Computed values

- α-quartz SiO2(0001) (bare, siloxane-bridged surface, no silanols), etch step (*O)SiF3 + HCl(g) → *OH + SiClF3(g) (HCl breaking the last Si-O back bond; once the site has reacted with 3 HF), in-plane cell area of 1.44 nm²: r²SCAN+rVV10 (remark: not checked against measurements) reactant adsorption energy (negative if bound) -0.23 eV, energy of reaction for infinitely separated reactants and products 0.34 eV, reaction energy ΔE at the most favourable site found (isolated reactants to isolated products) 0.27 eV, E(adsorbed products) − E(separated reactants) 0.00 eV, desorption energy E_des of the volatile product 0.35 eV